Simulation summary

According to MS2, rhombohedral boron nitride has a hole effective mass m_h* harmonically averaged over directions of 0.932 m_0.
According to DFT-PBE, the (100) surface of B19 MoIr (space group Pmma) (11.1 Å film) has a surface energy per unit area of 2.5 J m-2.
According to PET-MAD-S 1.6 (machine-learned potential), a sheet of InAlSSe has an in-plane ⟨Y_2D⟩ of 65.68 N/m.
According to DFT-r2SCAN, a K_{Ag} (q = 0) center in KLiAgI3 (space group Pmm2) (24-atom cell, chemical potentials of the pure elements) (remark: doubtful: it includes the strain energy of another functional's geometry) has an E_f of -1.9 eV.